Within HSE06 hybrid DFT, the Ga–Fe complex (Ga_Si–Fe_i) in diamond cubic Si (Fd-3m, #227) (charge 0, spin 3/2, about C3v symmetry, nucleus: Fe with 9 Si at 2.44 to 2.80 Å and 1 Ga at 2.49 Å, part of the defect and with the most spin) (remark: transition-metal guests' couplings missed their lab check; the orbital term is left out, and may be large) is found to have an isotropic component of the ⁵⁷Fe A tensor of -14.6 MHz and an iron-57 axial hyperfine constant (A∥ − A_iso)/2 of 3.14 MHz.
Fe on Ga's site next to interstitial H in wurtzite GaN (P63mc) (charge +1, spin 5/2, about C3v symmetry, nucleus: Fe with 4 N at 1.91 to 2.21 Å, 1 H at 2.04 Å and 3 Ga at 2.65 Å, part of the defect and with the most spin) was studied in DD-PBE0 on HSE06 geometries (remark: transition-metal guests' couplings missed their lab check; the orbital term is left out, and may be large), where its isotropic component of the ⁵⁷Fe A tensor equals -6.25 MHz and its iron-57 axial hyperfine constant (A∥ − A_iso)/2 equals -0.32 MHz.
Within HSE06 hybrid DFT, Fe on Si's site in Si2N2O (Cmc21) (charge 0, spin 2, about C1 symmetry, nucleus: Fe with 1 O at 1.77 Å and 3 N at 1.81 to 1.88 Å, part of the defect and with the most spin) (remark: transition-metal guests' couplings missed their lab check; the orbital term is left out, and may be large) is found to have an isotropic component of the ⁵⁷Fe A tensor of -14.8 MHz and an iron-57 axial hyperfine constant (A∥ − A_iso)/2 of 2.20 MHz.